compound, symmetry, method, remark, result
lutetium vanadium rhenium oxide Lu₄V₃ReO₁₄, "R3̄m, #166", PBE0, -, largest local moment 1.45 μB; Js 0.28 T
sodium tungsten technetium oxide Na₂WTcO₆, "Fm3̄m, #225", r2SCAN+U, -, largest local moment 1.36 μB; Js 0.00 T; magnitude of the spin polarization at the Fermi level 0.0 %; FM stabilisation energy against the most favourable competing order -215 meV per magnetic atom
Rh2MnSi, R-3m, r2SCAN, -, largest local moment 3.94 μB; Js 0.00 T; magnitude of the spin polarization at the Fermi level 0.0 %; FM stabilisation energy against the most favourable competing order -73 meV per magnetic atom
CoI2, C2, r2SCAN+U, -, largest local moment 2.59 μB; Js 0.00 T; FM stabilisation energy against the most favourable competing order -27 meV per magnetic atom
gadolinium scandium silicide GdScSi₂, "Pmn2₁, #31", PBE, -, largest local moment 7.03 μB; Js 0.00 T; magnitude of the spin polarization at the Fermi level 0.0 %; FM stabilisation energy against the most favourable competing order -9 meV per magnetic atom
Co-In compound CoIn₂, "Fddd, #70", PBE, -, largest local moment 0.50 μB; Js 0.00 T; magnitude of the spin polarization at the Fermi level 0.0 %; FM stabilisation energy against the most favourable competing order -1 meV per magnetic atom
La-Os-Be compound LaOs₂Be₂, "I4/mmm, #139", r2SCAN+rVV10, -, largest local moment 0.22 μB; Js 0.00 T; magnitude of the spin polarization at the Fermi level 0.0 %; FM stabilisation energy against the most favourable competing order -2 meV per magnetic atom
magnesium cobalt germanide MgCoGe, "P4/nmm, #129", r2SCAN, the magnetic order is undecided, largest local moment 0.36 μB; Js 0.00 T; magnitude of the spin polarization at the Fermi level 0.0 %; FM stabilisation energy against the most favourable competing order -0.6 meV per magnetic atom